Computed values

[r2SCAN on r2SCAN+rVV10 geometries] clean Si(100)-p(2×2) surface with asymmetric dimers, reacted SiH2Cl2 (split into ClH2Si (on Si) and Cl (on Si)), adsorbed at an areal density of 0.85/nm² (remark: other products may be lower): adsorbate-induced vacuum level shift relative to the adsorbate-free surface = 0.02 eV
[r2SCAN on r2SCAN+rVV10 geometries] OH-terminated α-cristobalite SiO2(101) bearing 4.9 single Si–OH groups per square nanometer, intact adsorbed TiF4, adsorbed at an areal density of 0.61/nm²: adsorbate-induced vacuum level shift relative to the adsorbate-free surface = 0.44 eV
[r2SCAN on r2SCAN+rVV10 geometries] bare α-Al2O3 (0001) substrate, reacted ZrCp(NMe2)3 (split into C6H18N3Zr (on Al and O) and C5H5 (on Al)), adsorbed at an areal density of 0.73/nm² (remark: other products may be lower): adsorbate-induced vacuum level shift relative to the adsorbate-free surface = -0.16 eV
[r2SCAN on r2SCAN+rVV10 geometries] OH-terminated m-HfO2(-111) (terminal OH: 2.3 nm⁻², bridging OH: 2.3 nm⁻²), intact adsorbed trisilylamine, adsorbed at an areal density of 0.76/nm²: adsorbate-induced vacuum level shift relative to the adsorbate-free surface = 0.19 eV